{"formula": "rhombohedral TaV6N7", "sg": "R-3, no. 148", "xc": "MS2", "average DOS within approximately ±0.4 eV of the Fermi level [states/eV per atom]": 0.627}
{"formula": "monoclinic TaNbMoSi6", "sg": "P2, no. 3", "xc": "PBEsol", "a [angstrom]": 4.699, "b lattice parameter [angstrom]": 6.533, "c [angstrom]": 4.733, "density [g/cm³]": 7.086, "mean distance to the closest neighbouring atom [angstrom]": 2.550, "cell angle beta (conventional cell) [degrees]": 119.7}